Simulation summary

[DFT-PBEsol] L12 Pd3Au [Pm-3m, #221]: lattice constant a = 3.926 Å, density = 14.17 g/cm³, mean distance to the nearest neighbour = 2.776 Å, shortest distance between two atoms = 2.776 Å
[HSE06@PBE] BNbO4 [I41/amd, #141]: calculated widest gap near the Fermi level = 4.699 eV, calculated gap between filled and empty levels = 4.699 eV